{"compound": "thermal Mo(CO)₆/SiH₃Cl ALD of MoSi₂ on tetragonal MoSi₂(110) with Mo/Si termination", "system": "doses: 10 Pa for 2 s then 100 Pa for 10 s, with 5 s purges", "method": "a mean-field microkinetic model on RPBE//rev-vdW-DF2 (worse than guessing on published processes)", "remark": "this model missed its lab check; growth from the precursor alone may be false; the model has no sink for the precursor's carbon, so any that stays limits growth; some by-products' volatility is assumed; no growth of MoSi2; that may be false, as this functional puts deposition too far uphill", "net Mo growth per cycle (100 °C) [atoms/nm²]": 0.00, "net Si growth per cycle (100 °C) [atoms/nm²]": 0.00, "net Mo growth per cycle (200 °C) [atoms/nm²]": 0.00, "net Si growth per cycle (200 °C) [atoms/nm²]": 0.00, "net Mo growth per cycle (300 °C) [atoms/nm²]": 0.00, "net Si growth per cycle (300 °C) [atoms/nm²]": 0.00}